Within r2SCAN meta-GGA, a gallium vacancy near the interface of an Al2O3 layer on the Ga-terminated GaAs(001) surface (6.1 Å into the GaAs from interface 1, the upper cation-terminated (001) face of GaAs against Al2O3, at a site bonded to 4 As) (remark: one site in one model; the defect moves or rebonds away from this site; not converged with the cell's size; the same calculation in HSE06 missed its lab check) is found to have an E_t − E_v (+1/-2), GaAs of 0.21 eV. The Ga–Y complex (Ga(Al)–Y(Al)) in sapphire (aluminum oxide) (charge +1, spin 1/2, about C1 symmetry, nucleus: O with 4 Al at 1.87 to 2.02 Å, 2.43 Å from the atom with the most spin) was studied in HSE06 hybrid DFT, where its ¹⁷O principal hyperfine coupling constant (smallest in magnitude) equals 4.23 MHz, its ¹⁷O A-tensor eigenvalue of intermediate magnitude equals 4.35 MHz, its ¹⁷O HFC principal value A_ii (greatest in magnitude) equals -66.4 MHz and its core contribution to the ¹⁷O Fermi contact term equals 19.6 MHz. Within LC-ωPBE-D3(BJ)/SMD//B3LYP-D4, the aqueous cleavage of the Si-N bond of Si(NH2)2F-NHSiH3 (a cluster model of silicon nitride) by HF2⁻ with NH4⁺ (3 further explicit waters, etchant at 1 mol/L, its parts already together, associative path) (remark: this method missed its lab check) is found to have a Gibbs free energy of the reactant complex relative to the separated reactants at 25 °C of 19.9 kJ mol⁻¹, a G_rel of intermediate 2 (adduct, 25 °C, reference: reactants at infinite separation) of -24.8 kJ mol⁻¹, a free energy of the Si–O bond-forming transition state TS3 relative to the isolated reactants at 25 °C of -6.7 kJ mol⁻¹ and a relative Gibbs energy of intermediate 3 (adduct, 25 °C, separated reactants = 0) of -53.0 kJ mol⁻¹. An O atom (bonded to 1 Ga and 3 Zn; 3.54 Å from the defect) at interstitial H (charge -1; as a hydroxyl; nearest metals Zn at 2.3 Å, Zn at 2.4 Å, Zn at 2.6 Å, Zn at 2.7 Å and Ga at 3.0 Å) in amorphous oxide of Ga and Zn in the atomic ratio 1:2 was studied in r2SCAN meta-GGA (remark: not checked against measurements; a learned potential made the glass; metals trap two of the electrons, and in HSE06 such forms are almost never as stable as charge +1; includes a lasting rearrangement of the glass; without the cell's charged background, about 0.2 eV higher per unit of positive charge; with the core hole its sign may differ), where its O 1s binding energy shift without final-state effects, relative to the O average in the defect-free film equals 0.41 eV and its initial-state ΔBE(O 1s) vs. the same atom without the defect equals 0.13 eV.